Simulation summary

Q: What does r2SCAN+rVV10 give for Rb4Pd in Pmmn?
A: The plasma frequency ω$_{p}$ along b is 3.41 eV, the plasma frequency along the c axis is 1.08 eV and the ω$_{p}$ (maximum over directions) is 3.41 eV.